First-principles data

## the insertion of P(OH) into H3Si-SiH3
OrbMol (a learned potential, on PBE0 structures) results
insertion barrier height: 37.00 kJ/mol
ΔE_rxn: -242.68 kJ/mol
singlet-triplet energy gap ΔEST of the attacker: -30.67 kJ/mol